First-principles data

crystal & symmetry & theory & magnetic moment [Bohr magnetons per atom] \\
\hline
YCoC & P42/mmc & r2SCAN+rVV10 & 0.38 \\